When an O atom (neighbours Zn at 1.94 Å (which has 4 O), In at 2.07 Å (6 O), In at 2.10 Å (6 O)) in amorphous phase of InGaZnO$_{4}$ (3 K/ps quench) (pristine, quenched model 3, 1 eV broadening, energies calibrated against the measured ZnO peak) is calculated with LAK with a full core hole on r²SCAN geometries (remark: such values missed their lab check; a learned potential made the glass), the photon energy at which the O K-edge absorption cross section first reaches 0.25 Mb is 531.43 eV, the absorption-weighted mean photon energy ⟨E⟩ at the O K edge from 528 to 548 eV is 538.19 eV, the photon energy of the 1st of 5 absorption maxima at the oxygen K edge is 533.2 eV, the position of the 2nd of 5 oxygen K-edge absorption peaks is 537.3 eV, the position of the 3rd of 5 oxygen K-edge X-ray absorption peaks is 539.8 eV and the energy position of peak 4 of 5 in the O K-edge X-ray absorption near-edge structure is 544.5 eV.